Simulation summary

When SnSiO4 (space group Cmmm) is calculated with r²SCAN, the formation energy per atom is -2.23 eV atom⁻¹.